Simulation summary

1. a Si vacancy near the interface of SiO2 on the polar faces of 4H-SiC, 0.7 Å into the 4H-SiC from interface 1, the Si face, (0001), of 4H-SiC against SiO2, at a site bonded to 3 C + 1 O: HSE06 (remark: one site in one model; the defect moves or rebonds away from this site; includes a wider rearrangement of the stack; not converged with the cell's size; this method missed its lab check) ε(0/-2) − E_VBM, 4H-SiC 2.29 eV, thermodynamic charge-transition level ε(0/-2) below the conduction-band minimum of 4H-SiC 0.85 eV, 0/-2 CTL referenced to the VBM of amorphous SiO2 4.46 eV, trap depth below the conduction band of amorphous SiO2, 0/-2 transition 3.01 eV